| Crystal | Space group | Method | Result |
|---|---|---|---|
| Nb2Se3 | P2_1/m | r2SCAN | nearest neighbours (Nb–Se) 2.51 Å |
| CuAlO(AsO4) | P21/c | r2SCAN | nearest neighbours (As–O) 1.68 Å; nearest neighbours (Al–O) 1.75 Å; nearest neighbours (Cu–O) 1.95 Å |
| Ag3NbSe2Te2 | Cmm2 | r2SCAN+rVV10 | nearest neighbours (Nb–Se) 2.47 Å; nearest neighbours (Ag–Se) 2.61 Å; nearest neighbours (Ag–Te) 2.71 Å |
| Chevrel-phase Mo6S8Y | - | r2SCAN | nearest neighbours (Mo–S) 2.41 Å; nearest neighbours (Y–S) 2.70 Å |
| Ba2ClN | R-3m | r2SCAN+rVV10 | nearest neighbours (Ba–N) 2.78 Å; nearest neighbours (Ba–Cl) 3.30 Å |
| Cu2SSe2Sn | Cmc2_1 | r2SCAN | nearest neighbours (Cu–S) 2.27 Å; nearest neighbours (Cu–Se) 2.41 Å; nearest neighbours (Sn–S) 2.53 Å |
| Ba2O5S | C2/m | r2SCAN | nearest neighbours (S–O) 1.47 Å; nearest neighbours (Ba–O) 2.42 Å |
| TaNiGa | F-43m | r2SCAN | nearest neighbours (Ni–Ga) 2.47 Å; nearest neighbours (Ta–Ni) 2.47 Å |
| HgMg3Se4 | P-43m | r2SCAN+rVV10 | nearest neighbours (Mg–Se) 2.56 Å; nearest neighbours (Hg–Se) 2.67 Å |
| AgAlO8Si3 | P-1 | r2SCAN | nearest neighbours (Si–O) 1.60 Å; nearest neighbours (Al–O) 1.74 Å; nearest neighbours (Ag–O) 2.37 Å |
| Dy3Ga2 | I4/mcm | r2SCAN | nearest neighbours (Ga–Ga) 2.76 Å; nearest neighbours (Dy–Ga) 2.90 Å |
| Ba2O7SrZr2 | I4/mmm | r2SCAN | nearest neighbours (Zr–O) 2.08 Å; nearest neighbours (Ba–O) 2.64 Å; nearest neighbours (Sr–O) 2.91 Å |
| Al2As2O7Sr | R32 | r2SCAN | nearest neighbours (Al–O) 1.69 Å; nearest neighbours (As–O) 1.79 Å; nearest neighbours (Sr–O) 2.60 Å |
| As2BaPd | Cmcm | r2SCAN | nearest neighbours (Pd–As) 2.55 Å; nearest neighbours (Ba–As) 3.41 Å |
| praseodymium bromide (PrBr3) | P6_3/m | r2SCAN+rVV10 | nearest neighbours (Pr–Br) 3.07 Å |
| dysprosium chloride (DyCl3) | Cmcm | r2SCAN+rVV10 | nearest neighbours (Dy–Cl) 2.65 Å |
| Cu3ErFe4O12 | Im-3 | r2SCAN+U | nearest neighbours (Cu–O) 1.86 Å; nearest neighbours (Fe–O) 1.99 Å; nearest neighbours (Er–O) 2.56 Å |
| Ba8Bi4H2O | I4/mmm | r2SCAN+rVV10 | nearest neighbours (Ba–O) 2.61 Å; nearest neighbours (Ba–H) 2.65 Å; nearest neighbours (Bi–H) 3.50 Å; nearest neighbours (Ba–Bi) 3.54 Å |
| β-magnesium pyrophosphate | - | r2SCAN | nearest neighbours (P–O) 1.52 Å; nearest neighbours (Mg–O) 2.05 Å |
| CrO6Y2 | C2/c | r2SCAN | nearest neighbours (Cr–O) 1.62 Å; nearest neighbours (Y–O) 2.24 Å |
| Ir2La | Fd-3m | r2SCAN | nearest neighbours (Ir–Ir) 2.72 Å; nearest neighbours (La–Ir) 3.19 Å |
| La2O4Sr | Pnma | r2SCAN | nearest neighbours (La–O) 2.31 Å; nearest neighbours (Sr–O) 2.60 Å |
| Y2Ti2O5S2 | I4/mmm | r2SCAN | nearest neighbours (Ti–O) 1.80 Å; nearest neighbours (Y–O) 2.43 Å; nearest neighbours (Y–S) 2.81 Å |
| B2 HfRu | Pm-3m | r2SCAN | nearest neighbours (Hf–Ru) 2.80 Å |